First-principles data

Task: estimate the HSE06 hybrid DFT result for the La<sub>Zr</sub>–Al<sub>Zr</sub> complex in monoclinic O<sub>2</sub>Zr (charge -1, spin 1/2, about C1 symmetry, nucleus: Zr with 7 O at 2.02 to 2.34 Å, 3.62 Å from the atom with the most spin) (remark: this charge is never the stable one; the isotropic part is numerically unsure by about 3 MHz; the isotropic part lacks core polarization).
Answer: principal ⁹¹Zr hyperfine value (smallest in size) 1.75 MHz, principal ⁹¹Zr hyperfine value (middle in size) 4.39 MHz and principal ⁹¹Zr hyperfine value (largest in size) 4.82 MHz

Task: estimate the HSE06 hybrid DFT result for the V<sub>O</sub>–N<sub>O</sub> complex in O<sub>4</sub>SiZr [#141] (charge +2, spin 1/2, about Cs symmetry, nucleus: Zr with 6 O at 2.01 to 2.22 Å and 1 N at 2.28 Å, 2.28 Å from the atom with the most spin) (remark: the isotropic part is numerically unsure by about 3 MHz; the isotropic part lacks core polarization).
Answer: principal ⁹¹Zr hyperfine value (smallest in size) 9.18 MHz, principal ⁹¹Zr hyperfine value (middle in size) 9.60 MHz and principal ⁹¹Zr hyperfine value (largest in size) 11.6 MHz

Q: What does HSE06 hybrid DFT give for Zr on In's site next to interstitial O in bixbyite In2O3 [Ia-3] (charge 0, spin 1/2, on the In site with 6 O at a mean 2.19 Å, about C1 symmetry, nucleus: Zr with 7 O at 2.01 to 2.23 Å, part of the defect, 2.01 Å from the atom with the most spin) (remark: this charge is never the stable one; the isotropic part is numerically unsure by about 3 MHz; the isotropic part lacks core polarization)?
A: The principal ⁹¹Zr hyperfine value (smallest in size) is 11.8 MHz, the principal ⁹¹Zr hyperfine value (middle in size) is 12.2 MHz and the principal ⁹¹Zr hyperfine value (largest in size) is 13.7 MHz.

Q: What does HSE06 hybrid DFT give for the Zr<sub>Si</sub>–C<sub>Si</sub> complex in low quartz (O<sub>2</sub>Si) (charge -1, spin 1/2, about C1 symmetry, nucleus: Zr with 5 O at 1.94 to 2.13 Å, part of the defect, 3.04 Å from the atom with the most spin) (remark: a lower, rearranged state exists; the isotropic part is numerically unsure by about 3 MHz; the isotropic part lacks core polarization)?
A: The principal ⁹¹Zr hyperfine value (smallest in size) is -26.6 MHz, the principal ⁹¹Zr hyperfine value (middle in size) is -27.3 MHz and the principal ⁹¹Zr hyperfine value (largest in size) is -36.2 MHz.

Task: estimate the HSE06 hybrid DFT result for the H<sub>i</sub>–La<sub>Hf</sub> complex in HfO<sub>4</sub>Zr [#7] (polar orthorhombic phase, Hf and Zr in alternate (001) planes, charge +1, spin 1/2, about C1 symmetry, nucleus: Zr with 7 O at 2.01 to 2.35 Å, 2.11 Å from the atom with the most spin) (remark: a lower, rearranged state exists; the isotropic part is numerically unsure by about 3 MHz; the isotropic part lacks core polarization).
Answer: principal ⁹¹Zr hyperfine value (smallest in size) 13.1 MHz, principal ⁹¹Zr hyperfine value (middle in size) 14.4 MHz and principal ⁹¹Zr hyperfine value (largest in size) 16.5 MHz

Task: estimate the HSE06 hybrid DFT result for a Zr<sub>Ga</sub> center in cubic AsGa (charge 0, spin 1/2, about D2 symmetry, nucleus: Zr with 4 As at 2.61 Å, part of the defect and with the most spin) (remark: hardly checked against measurements for such a metal; much of the isotropic part may be the PAW potential's error; the isotropic part is numerically unsure by about 3 MHz; the orbital term is left out, and may be large; the isotropic part lacks core polarization).
Answer: principal ⁹¹Zr hyperfine value (smallest in size) 30.1 MHz, principal ⁹¹Zr hyperfine value (middle in size) 41.8 MHz and principal ⁹¹Zr hyperfine value (largest in size) 85.8 MHz